Simulation summary

WVB2 [Imm2, #44]; r²SCAN; density 10.13 g/cm³; mean nearest-neighbour distance 2.190 Å; lattice parameter along the a axis 3.152 Å; unit-cell parameter b 6.170 Å; cell length c 4.321 Å; average distance from B to its 6 nearest neighbors 2.329 Å
Mo2Pd3Au3 [Pmmm], 1 + 1 superlattice; PBEsol; density 14.84 g/cm³; mean nearest-neighbour distance 2.766 Å; lattice parameter along the a axis 3.888 Å; unit-cell parameter b 3.959 Å; cell length c 8.011 Å; average distance from Au to its 12 nearest neighbors 2.800 Å
Y2N [P6_3mc, #186]; r²SCAN; density 5.037 g/cm³; mean nearest-neighbour distance 2.421 Å; lattice parameter along the a axis 3.516 Å; cell length c 11.82 Å; average distance from Y to its 3 nearest neighbors 2.429 Å
Zn2Mg2S2SeTe [Pm, #6], (2,2) superlattice; HSE06; density 3.833 g/cm³; mean nearest-neighbour distance 2.449 Å; lattice parameter along the a axis 8.239 Å; unit-cell parameter b 4.105 Å; cell length c 11.53 Å; conventional unit cell angle β 90.08 °
NbMoIr2Co4 [C2], 2 + 2 superlattice; r²SCAN; density 13.02 g/cm³; mean nearest-neighbour distance 2.553 Å; lattice parameter along the a axis 9.214 Å; unit-cell parameter b 5.253 Å; cell length c 8.527 Å; conventional unit cell angle β 90.01 °
AuAgCa4N2 [Amm2, #38], (1,1) superlattice; r²SCAN; density 5.121 g/cm³; mean nearest-neighbour distance 2.514 Å; lattice parameter along the a axis 4.912 Å; unit-cell parameter b 3.570 Å; cell length c 18.24 Å; average distance from Ag to its 2 nearest neighbors 2.829 Å
HfCrCu6 [P4/mmm], 1 + 1 superlattice; PBEsol; density 9.643 g/cm³; mean nearest-neighbour distance 2.612 Å; lattice parameter along the a axis 3.767 Å; cell length c 7.425 Å; average distance from Cr to its 12 nearest neighbors 2.618 Å; average distance from Hf to its 12 nearest neighbors 2.684 Å
Zr2TeSeS2 [Pm], 1 + 1 superlattice; r²SCAN+D3(BJ); density 4.851 g/cm³; mean nearest-neighbour distance 2.634 Å; lattice parameter along the a axis 6.317 Å; unit-cell parameter b 3.776 Å; cell length c 6.513 Å; conventional unit cell angle β 93.17 °
TiHfS4 [P-3m1, #164], (2,2) superlattice; r²SCAN+D3(BJ); density 4.745 g/cm³; mean nearest-neighbour distance 2.498 Å; lattice parameter along the a axis 3.433 Å; cell length c 24.32 Å; average distance from Ti to its 6 nearest neighbors 2.467 Å; average distance from Hf to its 6 nearest neighbors 2.529 Å
FeNbZr [P4/mmm, #123], (1,1) superlattice; PBEsol; density 8.176 g/cm³; mean nearest-neighbour distance 2.678 Å; lattice parameter along the a axis 3.119 Å; cell length c 10.02 Å; average distance from Nb to its 14 nearest neighbors 2.958 Å; average distance from Zr to its 14 nearest neighbors 2.979 Å
ZrSe2 (zirconium diselenide) [R-3m, #166]; r²SCAN+rVV10; density 5.295 g/cm³; mean nearest-neighbour distance 2.694 Å; lattice parameter along the a axis 3.793 Å; cell length c 37.63 Å; average distance from Se to its 3 nearest neighbors 2.694 Å; vs expt.: ZrSe2 (P-3m1): density = 5.47 g/cm³
MgBaO4 [C2, #5]; HSE06; density 4.630 g/cm³; mean nearest-neighbour distance 1.766 Å; lattice parameter along the a axis 6.613 Å; unit-cell parameter b 3.931 Å; cell length c 6.948 Å; conventional unit cell angle β 116.3 °